First-principles data

reconstructed bare monoclinic HfO2(001) with O then replaced by 2 F at 0.9 per nm², recoil ejection of F from the surface, primary knock-on atom F in the topmost position, 2 F–Hf bonds to the slab, directed along the normal toward vacuum, 1.06 nm² cell, 0 K
functional: r2SCAN
mean length of its F-Hf bonds to the surface before the kick: 2.17 angstrom
pre-recoil Bader charge Q_B of the F that receives the kick: -0.75 e
average net atomic charge (Bader) per Hf atom bonded to it before the recoil is applied: 2.59 e